First-principles data

r2SCAN+rVV10 run on CoPt₃Bi₈ [P2/m] finished: V/N = 25 Å³/atom
r2SCAN+rVV10 run on TlBaNbS₄ [Pnma] finished: Bader volume averaged over Tl sites = 32.1 Å³, Bader volume averaged over Ba sites = 26.6 Å³, Bader volume averaged over Nb sites = 13.9 Å³, Bader volume averaged over S sites = 31.8 Å³
r2SCAN run on MnCoPdAl [F-43m] finished: CIE 1976 lightness = 78, CIELAB a* = -4, colour coordinate b* = 7, C* = 8
HSE06 run on K₂Rh₂NpSe₆ [C2/m] finished: theoretical minimum direct energy gap = 1.83 eV